compound  symmetry  system  method  remark  result  measured
Ti2FePt2CuAl2  P-4m2  Ag substituting for Cu, 1 in 4  DFT (r2SCAN)  -  lattice constant a 4.312 Å; lattice constant c 6.159 Å; mean distance from the doped site to its 8 nearest neighbours 2.709 Å; change in volume per atom 1.244 %  -
Bi2 P1 Sb1 Sn2 Zn2  P1, no. 1  -  hybrid DFT (HSE06)  doubtful: it includes the strain energy of another functional's geometry  formation energy -0.05 eV per atom  -
C2 Ge1 Si13  Cm, no. 8  neutral carbon-on-silicon antisite (CSi) (site 6 of 10), 32-atom cell, chemical potentials of the pure elements  hybrid DFT (HSE06)  doubtful: it includes the strain energy of another functional's geometry  formation energy 1.28 eV  -
Ca3SiO  Imma  Ti substituting for Ca (11-fold site), 8.33% Ti  hybrid DFT (HSE06)  doubtful: the moment doesn't fit the electron count, so bands are partly filled on this k-mesh  calculated gap between filled and empty levels 0.000 eV; net spin moment of the cell 1 μB; largest spin moment on one atom 1.053 μB  -
Ga1 O3 Si1(101̄1) surface  P3̄1m, no. 162  10.1-Å-thick slab  hybrid DFT (HSE06)  -  surface energy 1.16 J/m²  -
W3Co2Rh  P-1  -  DFT (r2SCAN)  -  density of states within about 0.4 eV of the Fermi level 0.804 states/eV per atom  -
Al2 Sc3 Zn9  C2/m, no. 12  scandium-site zirconium (ZrSc) (12-fold site), 1 out of 6  PET-MAD-S 1.6 (machine-learned potential)  -  substitution energy 0.16 eV  -
Hf3 S2 Se2 Te2  C2, no. 5  -  r2SCAN+D3(BJ)  -  hole mass (harmonic mean over directions) 0.282 m_e  -
Au1 Ba2 O4(001) surface  I4/mmm, no. 139  12.9-Å-thick slab  optPBE-vdW  -  work function 3.37 eV  -
Cu7 Ga1 Si2(100) surface  I4/mmm, no. 139  7.9-Å-thick slab  DFT (r2SCAN)  -  density of states within about 0.2 eV of the Fermi level 0.332 states/eV per atom  -
In1 La7  Fm3̄m, no. 225  neutral lanthanum vacancy (VLa) (next to 2 In and 10 La), 32-atom simulation cell  DFT (PBEsol)  -  density of states within about 0.4 eV of the Fermi level 1.403 states/eV per atom  -
F6 Ga1 Nb1  Fm3̄m, no. 225  -  DFT (PBEsol)  -  hole mass (harmonic mean over directions) 0.908 m_e; shear modulus (Hill average) 3.68 GPa; Young's modulus (Hill average) 10.33 GPa; elastic constant C11 35.77 GPa; elastic constant C12 8.79 GPa  -
Ag2 O4 Sn1 Zn1  Pc, no. 7  -  hybrid DFT (HSE06)  -  volume 15.3 Å³ per atom  -
Pd1 Sb3 Zr2  P4̄m2, no. 115  -  N12  -  density of states within about 0.4 eV of the Fermi level 0.564 states/eV per atom  -
Br5 S1 Ta1 Tl2  I4mm, no. 107  -  hybrid DFT (HSE06)  -  calculated band gap 2.60 eV  -
Cd8 Se1 Te7  P3m1, no. 156  tellurium-site phosphorus (PTe) (site 1 of 7), 1 out of 21  DFT (r2SCAN)  -  lattice constant a 4.569 Å; lattice constant c 30.02 Å; mean distance from the doped site to its 4 nearest neighbours 2.516 Å; change in volume per atom -1.496 %  -
K2 Sb2 Se1 Te3  P1, no. 1  neutral tellurium-on-selenium antisite (TeSe), 32-atom cell, chemical potentials of the pure elements  hybrid DFT (HSE06)  doubtful: it includes the strain energy of another functional's geometry  formation energy 0.46 eV  -
Ga1 N1 Ru1 Sr2  P4/mmm, no. 123  neutral nitrogen-on-gallium antisite (NGa), 30-atom cell, chemical potentials of the pure elements  hybrid DFT (HSE06)  doubtful: it includes the strain energy of another functional's geometry  formation energy 2.12 eV  -
MnGaGe  P4/nmm  -  DFT (PBEsol)  -  density of states within about 0.4 eV of the Fermi level 0.592 states/eV per atom; spin polarisation near the Fermi level -40.09 %; largest spin moment on one atom 1.772 μB  ordered moment 1.66 μB (Cu2Sb type, for Mn, M(I) site)
Cs1 Se2 V1(001) surface  C2/c, no. 15  10.6-Å-thick slab  DFT (PBEsol)  -  ionization energy 3.90 eV  -
O4 Rb4 Rh1  C2/m, no. 12  -  DFT (PBEsol)  -  magnetic moment 0.33 μB per atom  -
Ga2 In4 Se3 Te3  Cm, no. 8  2D form, 1 layer thick  r2SCAN+D3(BJ)  doubtful  ionization energy 5.49 eV  -
Nb4 Sn3(101) surface  I4/mmm, no. 139  10.6-Å-thick slab  DFT (LDA)  -  density of states within about 0.2 eV of the Fermi level 0.764 states/eV per atom  -
Ca1 Co5 Zn7  C2, no. 5  neutral zinc vacancy (VZn) (next to 1 Ca, 6 Co and 7 Zn), 26-atom simulation cell  HSEsol  -  density of states within about 0.4 eV of the Fermi level 0.249 states/eV per atom; spin polarisation near the Fermi level 15.36 %; net spin moment of the cell 16.18 μB; largest spin moment on one atom 2.003 μB  -